formula, symmetry, case, method, calculated band gap [eV], measured
ordered Sn0.125Ge0.875Te, "Cm, No. 8", -, DFT (LDA), 0.5, -
Hg2AsI, "R3m, No. 160", -, r²SCAN+rVV10, 0.0, -
tetragonal BiOCl, P4/nmm, at 2 GPa, LDA (VWN), 2.6, "BiOCl (P4/nmm) at ambient pressure: band gap = 3.46 eV (298 K, indirect, optical absorption)"
Cu2NiSn, "F-43m, No. 216", -, DFT (LDA), 0.0, -